{"formula": "TiMoPt₂", "sg": "Pmma, #51", "xc": "DFT (r2SCAN)", "V/N [Å³/atom]": 15}
{"formula": "AlSiO₂N", "sg": "Cc, #9", "xc": "DFT (r2SCAN)", "net magnetic moment μ [μ_B/atom]": 0.0}
{"formula": "IrBiSb", "sg": "P2₁/c, #14", "xc": "DFT (r2SCAN)", "net magnetic moment μ [μ_B/atom]": 0.0}
{"formula": "MgCr2As2", "sg": "P42/nmc", "xc": "r2SCAN+rVV10", "net magnetic moment μ [μ_B/atom]": 0.0}
{"formula": "GdRuO4", "sg": "Pca21", "xc": "hybrid DFT (HSE06)", "calculated minimum direct band gap [eV]": 2.66, "calculated band gap including spin-orbit coupling [eV]": 2.60, "ρ_calc [g/cm3]": 6.78, "energy relative to competing phases [meV per atom]": 103}
{"formula": "Mg₅MnV₂O₈", "sg": "I2₁2₁2₁, #24", "xc": "r2SCAN+U", "heat of formation [eV/atom]": -2.7}
{"formula": "BiNbSbSe₆", "sg": "P1̄, #2", "xc": "DFT (r2SCAN)", "ρ_calc [g/cm3]": 6.04, "energy relative to competing phases [meV per atom]": 33, "cohesive energy of the solid [eV/atom]": 3.45}
{"formula": "Ba₃Ir₂O₉", "sg": "R3̄c, #167", "xc": "DFT (r2SCAN)", "net magnetic moment μ [μ_B/atom]": 0.0}
{"formula": "CuF", "sg": "Fm3̄m, #225", "xc": "DFT (r2SCAN)", "remark": "the magnetic order is undecided", "max. atomic moment [μB]": 0.06, "μ_0M_s [T]": 0.03, "absolute spin polarisation at the Fermi level [%]": 85, "energy of the lowest non-ferromagnetic order relative to the ferromagnetic state [meV per magnetic atom]": 1.4}
{"formula": "Mn₂FeAl", "sg": "Imm2, #44", "xc": "DFT (r2SCAN)", "heat of formation [eV/atom]": -0.2}
{"formula": "Ba₂Sm₂Mn₄O₁₁", "sg": "Ibam, #72", "xc": "hybrid DFT (HSE06)", "remark": "4f levels left out", "calculated E_gap [eV]": 2.9}
{"formula": "BeAl₂Sn₂N₄", "sg": "Pmn2₁, #31", "xc": "r2SCAN+rVV10", "V/N [Å³/atom]": 13}
{"formula": "Nb₂V₄O₉", "sg": "P1, #1", "xc": "DFT (r2SCAN)", "V/N [Å³/atom]": 11}
{"formula": "Ba₂ReO₃N", "sg": "Immm, #71", "xc": "DFT (r2SCAN)", "G-modulus [GPa]": 68, "Young's modulus (Y) [GPa]": 175}
{"formula": "FeNi₂Zn(210)", "sg": "Fm3̄m, #225", "xc": "DFT (r2SCAN)", "specific surface energy [J/m²]": 2.1}
{"formula": "Sr₂MoOS₃", "sg": "Immm, #71", "xc": "DFT (r2SCAN)", "net magnetic moment μ [μ_B/atom]": 0.0}
{"formula": "Cs(O₂)₂Cl", "sg": "Cm, #8", "xc": "DFT (r2SCAN)", "G-modulus [GPa]": 3, "Young's modulus (Y) [GPa]": 8}
{"formula": "CuNbO₄", "sg": "P2/c, #13", "xc": "DFT (r2SCAN)", "ρ_calc [g/cm3]": 5.62, "energy relative to competing phases [meV per atom]": 109, "cohesive energy of the solid [eV/atom]": 5.45}
{"formula": "Li₃BP₂O₈(001)", "sg": "C2/c, #15", "xc": "DFT (r2SCAN)", "specific surface energy [J/m²]": 0.6}
{"formula": "Cu3RuO5", "sg": "P2/m", "xc": "DFT (r2SCAN)", "max. atomic moment [μB]": 0.82, "μ_0M_s [T]": 0.00, "absolute spin polarisation at the Fermi level [%]": 30}
{"formula": "CaTi₂C₁₄S₄", "sg": "P1̄, #2", "xc": "DFT (r2SCAN)", "remark": "the magnetic order is undecided", "max. atomic moment [μB]": 0.77, "μ_0M_s [T]": 0.00, "absolute spin polarisation at the Fermi level [%]": 0.00, "energy of the lowest non-ferromagnetic order relative to the ferromagnetic state [meV per magnetic atom]": -2}
{"formula": "CsFeO₂", "sg": "Ima2, #46", "xc": "r2SCAN+U", "ρ_calc [g/cm3]": 4.93, "energy relative to competing phases [meV per atom]": -106}
{"formula": "KV₂NSe₂", "sg": "P4/mmm, #123", "xc": "DFT (r2SCAN)", "max. atomic moment [μB]": 1.26, "μ_0M_s [T]": 0.00, "absolute spin polarisation at the Fermi level [%]": 0.00, "energy of the lowest non-ferromagnetic order relative to the ferromagnetic state [meV per magnetic atom]": -20}
{"formula": "Cs₂NiFeO₄", "sg": "P222₁, #17", "xc": "r2SCAN+U", "V/N [Å³/atom]": 18}